Calculations on bismuth substituting for tellurium (BiTe) in Cs2 I4 Te1 (space group I4/mmm) (1 in every 4 substituted) with PBEsol yield a substitution energy of -0.20 eV. With BEEF-vdW, we obtain for silicon substituting for aluminum (SiAl) (12-fold site) in G-phase Ti6Ni7Al16 (1 in every 16 substituted) a substitution energy of -0.31 eV.